Calculated properties

## SnPb₇S₈ [I4/mmm], Ag substituting for Pb (site 1 of 2), substituted fraction x = 1/14
HSE06 results
remark: doubtful: it includes the strain energy of another functional's geometry
substitution energy: 1.31 eV

## AlCdAgTe₃ [Cm], Na substituting for Cd, substituted fraction x = 1/6
HSE06 results
substitution energy: 0.23 eV